Computed values

Be2MgTe3 (Cc) by DFT-r2SCAN => E_form -0.62 eV per atom
ScInN2 (I-42d) by DFT-PBEsol => E_form -0.88 eV per atom
NbAlMgSrO6 (F-43m) by DFT-r2SCAN => E_form -3.00 eV per atom
Ta2Ti2CN (P-3m1) by DFT-HSE06 => E_form -1.08 eV per atom
In2ScN3 (Imm2) by DFT-PBEsol => E_form -0.55 eV per atom
PbCdSeTe (P3m1) by DFT-r2SCAN (remark: doubtful: it includes the strain energy of another functional's geometry) => E_form -0.41 eV per atom
ZnAu2GeTe4 (I-4) by PBEsol+D3(BJ) (remark: doubtful: it includes the strain energy of another functional's geometry) => E_form 0.00 eV per atom
AlAu2Mg (P4/mmm) by DFT-r2SCAN => E_form -0.48 eV per atom
TiSiC2 (P-4m2) by PET-OMat-S (machine-learned potential) => E_form -0.04 eV per atom
TaAu3SeTe3 (R3m) by DFT-HSE06 => E_form -0.35 eV per atom
Hg3SSe2 (Cmc21) by DFT-r2SCAN => E_form -0.24 eV per atom
YRh2B2C (I4/mmm) by DFT-PBEsol => E_form -0.63 eV per atom
CoNiCu2 (P4/mmm) by DFT-HSE06 => E_form -0.02 eV per atom
Pd3Pt (I4/mmm) by DFT (LDA) => E_form -0.02 eV per atom
SnZn2Ru4Ge (P4/mmm) by DFT-r2SCAN => E_form -0.10 eV per atom
As2SSe2 (C2/m) by rVV10 => E_form -0.15 eV per atom
Al3Rh2Ir (P4/mmm) by DFT-PBEsol => E_form -1.04 eV per atom
CaZn2 (Imma) by MACE-MPA-0 (machine-learned potential) => E_form -0.30 eV per atom; vs experiment: formation enthalpy -22.5 kcal/mol, or -0.325 eV/atom (298 K)
gallium monoselenide (Pnnm) by DFT-PBEsol => E_form -0.46 eV per atom; vs experiment: GaSe (phase not stated): formation enthalpy -158.99 kJ/mol (298 K)
Al5Pt4Ir (P4/m) by DFT-PBEsol => E_form -0.93 eV per atom
Sn5Ge2Si3 (Imm2) by DFT (LDA) => E_form 0.12 eV per atom
Ga2ZnCuBa (I-4m2) by DFT-HSE06 => E_form -0.29 eV per atom
NiCoMo2Ti8 (I4/mmm) by DFT-HSE06 (remark: doubtful: it includes the strain energy of another functional's geometry) => E_form -0.02 eV per atom
MgAgSr2 (Amm2) by r²SCAN+D3(BJ) => E_form -0.12 eV per atom
Al2ScInSb4 (I-4) by vdW-DF2 => E_form -0.33 eV per atom
WTaS3Se (P3m1) by SCAN+rVV10 => E_form -0.92 eV per atom
Zr3B4 (Immm) by r²SCAN+rVV10 => E_form -0.90 eV per atom
Zn3SeTeS (Cc) by SevenNet-0+D3(BJ) (machine-learned potential) => E_form -0.62 eV per atom
strontium monotelluride (P63/mmc) by RPA@r²SCAN => E_form -1.96 eV per atom
IrNiPb4 (P4/mmm) by PET-OMat-S (machine-learned potential) => E_form 0.15 eV per atom
La2NiSb (Amm2) by DFT (LDA) => E_form -0.66 eV per atom
In5AsSb4 (I-4) by DFT-r2SCAN => E_form -0.27 eV per atom